Task: estimate the r²SCAN result for In impurity at the (10$\bar{1}$3) symmetric tilt boundary with [1$\bar{2}$10] tilt axis in hexagonal close-packed Ru (one solute atom per 0.67 nm²) (remark: this method missed its lab check).
Answer: energy change on moving the solute from a substitutional site in bulk Ru to the most stable segregation site -0.90 eV

Q: What does RPBE give for V at the coincidence interface of Ru(0001) with Ti-terminated TiN(111) (one solute atom per 1.01 nm², matched at 16:13 surface cells, rotated by 13.9°, TiN strained by 0.3% and 0.3%) (remark: not checked against measurements; an idealized interface, with no sites tried inside the TiN)?
A: The energy change on moving the solute from a substitutional site in bulk Ru to the most stable segregation site is -0.12 eV.

Q: What does RPBE give for In at the coincidence interface of Ru(0001) with β-Si$_3$N$_4$(0001) (one solute atom per 1.58 nm², matched at 25:3 surface cells, rotated by 30°, Si3N4 strained by 2.6% and 2.6%) (remark: not checked against measurements; an idealized interface, with no sites tried inside the Si3N4)?
A: The energy change on moving the solute from a substitutional site in bulk Ru to the most stable segregation site is -1.54 eV.

Task: estimate the r²SCAN result for Ti at the coincidence interface of Ru(0001) with N-terminated WC-type TaN(0001) (one solute atom per 1.01 nm², matched at 16:13 surface cells, rotated by 13.9°, TaN strained by 2.2% and 2.2%) (remark: not checked against measurements; an idealized interface, with no sites tried inside the TaN).
Answer: energy change on moving the solute from a substitutional site in bulk Ru to the most stable segregation site -2.27 eV

Task: estimate the r²SCAN result for F at the Ru(0001)/Si-terminated 3C-SiC(111) coincidence interface (most stable interstitial site, one solute atom per 0.76 nm², matched at 4:3 surface cells, rotated by 30°, SiC strained by 1.4% and 1.4%) (remark: not checked against measurements; an idealized interface, with no sites tried inside the SiC).
Answer: solute binding energy relative to a substitutional site in bulk Ru, negative if bound -2.11 eV

Task: estimate the r²SCAN result for Ni impurity at the Ru(0001)/Ti(0001) CSL interface (substituting for Ru 1.0 Å from the interface plane, one solute atom per 1.01 nm², matched at 16:13 surface cells, rotated by 13.9°, Ti strained by 2.2% and 2.2%) (remark: not checked against measurements; an idealized interface, with no sites tried inside the Ti).
Answer: solute binding energy relative to a substitutional site in bulk Ru, negative if bound -0.30 eV